DFT results

Calculations on Ag$_2$AuLu$_3$O$_6$ (space group C2/m) with DFT (r2SCAN) yield a cell volume per atom of 16 Å³ per atom.

With DFT (r2SCAN), we obtain for CeLaO$_6$Ta (space group P321) a density of 7.06 g/cc and a crystal binding energy relative to isolated atoms of 7.15 eV atom⁻¹.

Calculations on AgTeTl (space group Pnma) with HSE06 with spin-orbit coupling yield a calculated band-gap energy of 0.8 eV.

Calculations on AuCs$_2$F (space group Pmmm) with G₀W₀@r2SCAN (with r2SCAN's spin-orbit coupling added) yield a calculated min. direct gap (G0W0, incl. SOC) of 3.34 eV and a calculated ΔE$_g$ (direct minus fundamental, SOC-corrected G0W0) of 0.01 eV.